RbICl6 (space group R-3m, No. 166)
functional: AM05
volume: 32.1 A^3/atom

LuPt5As (space group P4/mmm, No. 123)
functional: r2SCAN meta-GGA
volume: 16.8 A^3/atom

(010) MgCd2SSe2 surface (space group Cmc2_1, No. 36), 7.3 Å thick
functional: HISS
IP: 6.87 eV

PtCu3 (space group P63/mmc), (0001) surface, 6.3 Å film
functional: TM
remark: doubtful
workfunction: 5.17 eV

CrGaSe3 (space group Cmc2_1, No. 36), isolated sheet, 2-layer slab
functional: r2SCAN+rVV10
total magnetic moment per atom: 0.60 μ_B/atom

Sb2Se2Te (space group R3m, No. 160), selenium-site phosphorus (6-fold site), 1 out of 14
functional: rVV10
energy of substitution: 1.32 eV

Li2AlBS4 (space group I-4, No. 82), boron-site silicon, 1 out of 8
functional: HSE06 hybrid DFT
energy of substitution: 1.57 eV

(110) Ir4CuAl5 surface (space group P4/mmm, No. 123), 6.3 Å thick
functional: rev-vdW-DF2
mean density of states in a window of roughly ±0.2 eV centred on E_F: 0.499 states/eV per atom

HfZr3Ti4N4 (space group Pm)
functional: r2SCAN meta-GGA
cell length a: 5.162 Å
length of lattice vector b: 3.164 Å
cell length c: 10.38 Å

Pb4SnSe5 (space group R-3m, No. 166), tin-site aluminum, 1 out of 4
functional: r2SCAN meta-GGA
cell length a: 4.333 Å
cell length c: 53.00 Å
average bond length at the dopant site (6 nearest neighbors): 2.663 Å
volume change per atom: -1.051 %

(100) SrMgAu5 surface (space group I-4m2, No. 119), 3.6 Å thick
functional: HSE06 hybrid DFT
workfunction: 4.65 eV

2H-YCuO2, yttrium-site cadmium, 1 out of 8
functional: r2SCAN meta-GGA
calculated largest E_g near the Fermi energy: 2.594 eV
calculated E_gap (HOMO-LUMO): 0.000 eV
measured: undoped YCuO2 (phase not stated): optical gap 3.5 eV

Ba4SbBr5 (space group C2/m), (010) surface, 9.8 Å film
functional: r2SCAN meta-GGA
IP: 4.07 eV

(10-10) CrIr5 surface (space group P-62m, No. 189), 4.1 Å thick
functional: PBEsol+SOC
total magnetic moment per atom: 0.31 μ_B/atom

Ca4Sn2N (space group I41/amd), (001) surface, 21.5 Å film
functional: HSE06 hybrid DFT
remark: doubtful: it includes the strain energy of another functional's geometry
surface formation energy: 0.53 J/m2

Sr5Ge3 (space group I4/mcm, No. 140), strontium-site lanthanum (4-fold site), doped with 10% lanthanum
functional: HSE06 hybrid DFT
remark: doubtful: the average over energy may be far from the value at the Fermi level itself, and can even change the other way
mean density of states in a window of roughly ±0.4 eV centred on E_F: 0.263 states/eV per atom